Computed values

Formula	Space group	Theory	Result	experiment
Pd8Sn2S	Immm	r²SCAN	total DOS at the Fermi energy calculated with SOC 0.31 per eV per atom	-
WCo6Al5	Cmmm	r²SCAN	total DOS at the Fermi energy calculated with SOC 0.34 per eV per atom; E_coh (SOC) 4.87 eV/atom	-
CaIr5P2	Immm	r²SCAN	total DOS at the Fermi energy calculated with SOC 0.48 per eV per atom; E_coh (SOC) 5.67 eV/atom	-
Sc3Rh2Ir	P-3m1	r²SCAN	total DOS at the Fermi energy calculated with SOC 0.28 per eV per atom; E_coh (SOC) 5.91 eV/atom	-
AgGaSn	Cm	r²SCAN	total DOS at the Fermi energy calculated with SOC 0.33 per eV per atom	-
NiPdPtIn	F-43m	r²SCAN	total DOS at the Fermi energy calculated with SOC 0.60 per eV per atom	-
Sr2Au3Al4Si	P-4m2	r²SCAN	total DOS at the Fermi energy calculated with SOC 0.42 per eV per atom	-
Ir	R-3m	r²SCAN	total DOS at the Fermi energy calculated with SOC 0.83 per eV per atom; E_coh (SOC) 6.22 eV/atom	Ir (fcc, Fm-3m): cohesive energy = 6.94 eV per atom
NaPbCd2Cl8	P2/m	r²SCAN+rVV10	total DOS at the Fermi energy calculated with SOC 0.26 per eV per atom	-
Ca3Au3Ge	C2/m	r²SCAN	total DOS at the Fermi energy calculated with SOC 0.44 per eV per atom	-
Ta5Nb7	Cmmm	r²SCAN	total DOS at the Fermi energy calculated with SOC 1.35 per eV per atom; E_coh (SOC) 6.84 eV/atom	-
SnMo6S8 Chevrel phase	-	r²SCAN	total DOS at the Fermi energy calculated with SOC 0.69 per eV per atom	-
PdAu8Al6	R-3	r²SCAN	total DOS at the Fermi energy calculated with SOC 0.29 per eV per atom	-
NiThI	C2/m	r²SCAN+rVV10	total DOS at the Fermi energy calculated with SOC 0.43 per eV per atom	-
Ge5Te6	C2/m	r²SCAN+rVV10	total DOS at the Fermi energy calculated with SOC 0.50 per eV per atom	-
Y2AuSe	Cmcm	r²SCAN	total DOS at the Fermi energy calculated with SOC 0.46 per eV per atom	-
YScTe2	Imm2	r²SCAN+rVV10	total DOS at the Fermi energy calculated with SOC 0.34 per eV per atom	-
Y4Sn2C	I4/mmm	r²SCAN	total DOS at the Fermi energy calculated with SOC 0.06 per eV per atom	-
Ba2AgZn3Sb4	P-4m2	r²SCAN+rVV10	total DOS at the Fermi energy calculated with SOC 0.24 per eV per atom	-
Eu6IO12	R-3	r²SCAN	total DOS at the Fermi energy calculated with SOC 0.58 per eV per atom	-
Au14ZnIn	P4/mmm	r²SCAN	total DOS at the Fermi energy calculated with SOC 0.31 per eV per atom	-
Ni3IrPt4	I4/mmm	r²SCAN	total DOS at the Fermi energy calculated with SOC 1.08 per eV per atom; E_coh (SOC) 5.14 eV/atom	-
Pd2Cu2Au3	C2/m	r²SCAN	total DOS at the Fermi energy calculated with SOC 0.30 per eV per atom	-
ordered Ta0.2Nb0.8Mn	P4/mmm	r²SCAN	total DOS at the Fermi energy calculated with SOC 0.29 per eV per atom; E_coh (SOC) 4.92 eV/atom	-